First-principles data

At the a mean-field microkinetic model on RPBE//rev-vdW-DF2 (worse than guessing on published processes) level, thermal ALD of ruthenium on Ru(10-15) with RuCp(CO)2Et as the precursor and O2 as the co-reactant (doses: 10 Pa for 2 s then 100 Pa for 10 s, with 5 s purges) (remark: this model missed its lab check; every site acts as a step edge in the model; the precursor already loosens a ligand as it lands; the model has no sink for the precursor's carbon, so any that stays limits growth; saturation is unsure, as dense layers rebuild the surface; no growth of Ru, with solid RuO2 favoured; that may be false, as this functional puts deposition too far uphill) shows a net Ru growth per cycle (100 °C) of 0.00 atoms/nm².